First-principles data

When rhombohedral Zn2AsI in R3m is calculated with vdW-DF-C09, the frequency of the lowest Γ-point optical mode (negative values denote imaginary frequencies) is 49.26 1/cm.
When CaSe2 in I4/mmm (+2% uniaxial strain along [001]) is calculated with PBE+D3(BJ), the frequency of the lowest Γ-point optical mode (negative values denote imaginary frequencies) is 27.40 1/cm.
When monoclinic MgHfO3 in C2/m is calculated with SevenNet-0 (machine-learned potential), the frequency of the lowest Γ-point optical mode (negative values denote imaginary frequencies) is 55.44 1/cm.
We ran r²SCAN+rVV10 on rhombohedral InScAsCl in R3m (at 2 GPa) and found that its frequency of the lowest Γ-point optical mode (negative values denote imaginary frequencies) is 43.38 1/cm.
We ran PBE on 2H-ZnS and found that its frequency of the lowest Γ-point optical mode (negative values denote imaginary frequencies) is 67.05 1/cm, its mean electronic dielectric constant ε∞ is 5.845, its n_avg (long-wavelength limit, mean over directions) is 2.418 and its Δn (ne − no) is 0.023. When ZnS (cubic, F-43m) is measured, the electronic permittivity is 5.1 (298 K). When ZnS (phase not stated) is measured, the refractive index is 2.37 (mean index). When ZnS (wurtzite, P63mc) is measured, the size of the birefringence is 0.004 (single crystal, at 1400 nm).
We ran PBE on trigonal Bi2O3 in P-3m1 and found that its frequency of the lowest Γ-point optical mode (negative values denote imaginary frequencies) is -31.97 1/cm.
We ran GFN1-xTB (tight binding) on tetragonal ordered AlP0.5As0.25Sb0.25 in P-42m (-1.2% uniaxial strain along [110]) and found that its frequency of the lowest Γ-point optical mode (negative values denote imaginary frequencies) is 47.71 1/cm.
When Cu2AuAl in F-43m is calculated with PBEsol, the frequency of the lowest Γ-point optical mode (negative values denote imaginary frequencies) is 121.3 1/cm.
When Sb2Se2Te in R-3m (-1% biaxial strain in the (0001) plane) is calculated with PBE+D3(BJ), the frequency of the lowest Γ-point optical mode (negative values denote imaginary frequencies) is 58.04 1/cm.
When trigonal Ge3C in P3m1 is calculated with MACE-MPA-0 (machine-learned potential), the frequency of the lowest Γ-point optical mode (negative values denote imaginary frequencies) is 88.65 1/cm.
We ran SevenNet-l3i5 (machine-learned potential) on orthorhombic KLaHf2O6 in Amm2 and found that its frequency of the lowest Γ-point optical mode (negative values denote imaginary frequencies) is -27.97 1/cm.
When rhombohedral ordered Hg0.5Zn0.5Se0.5Te0.5 in R3m is calculated with SevenNet-l3i5 (machine-learned potential), the frequency of the lowest Γ-point optical mode (negative values denote imaginary frequencies) is 29.74 1/cm.
When LaAgSeTe in R3m is calculated with PBE+D3(BJ) (remark: doubtful: the cell's symmetry or starting geometry may have kept it from a lower structure), the frequency of the lowest Γ-point optical mode (negative values denote imaginary frequencies) is 39.23 1/cm.
We ran PBE on trigonal SiC in P3m1 (+0.75% biaxial strain in the (0001) plane) and found that its frequency of the lowest Γ-point optical mode (negative values denote imaginary frequencies) is 164.8 1/cm and its mean electronic dielectric constant ε∞ is 7.117. Measurements on unstrained SiC (phase not stated) find an electronic permittivity of 6.7 (approximate).
We ran MACE-MPA-0 (machine-learned potential) on trigonal ZrHf2C2N in P3m1 and found that its frequency of the lowest Γ-point optical mode (negative values denote imaginary frequencies) is 100.8 1/cm.
We ran GFN1-xTB (tight binding) on InP (-2% uniaxial strain along [111]) and found that its frequency of the lowest Γ-point optical mode (negative values denote imaginary frequencies) is 336.0 1/cm.